Simulation summary

According to HSE06 (relaxed in HSE06) + transition-state theory with r2SCAN prefactors, hydrogen interstitial defect in a-In-Si-O, In/Si = 14/1 (model 3 (152 atoms/cell)) (remark: a learned potential made the glass; the activation energy is too high, to judge by measurements on In-Ga-Zn oxides) has a log10 of the defect's diffusivity in cm²/s (charge +1, at 100 °C) of -18.2, a log10 of the defect's diffusivity in cm²/s (charge +1, at 200 °C) of -14.6, a log10 of the defect's diffusivity in cm²/s (charge +1, at 300 °C) of -12.3 and a log10 of the defect's diffusivity in cm²/s (charge +1, at 400 °C) of -10.7.